{"compound": "HfZrTiTe6", "space_group": "Cm", "method": "r2SCAN+D3(BJ)", "density of electronic states g(E) within roughly 0.2 eV on either side of the Fermi level [states/eV per atom]": 0.298}
{"compound": "lanthanum iron aluminum oxide (La2FeAlO6)", "space_group": "C2/m", "system": "Si at the Al position, 1 in 4", "method": "DFT (r2SCAN)", "remark": "not the ground state", "substitution energy E_sub [eV]": 1.2}
{"compound": "BrSbSr2", "space_group": "I4_1/amd", "method": "HISS+SOC", "computed E_gap [eV]": 1.8}
{"compound": "CoSn4 intermetallic", "space_group": "I4_1/acd", "system": "(001) slab, 5.8 Å film", "method": "MACE-MPA-0 (machine-learned potential)", "γ_surf [J/m^2]": 0.4}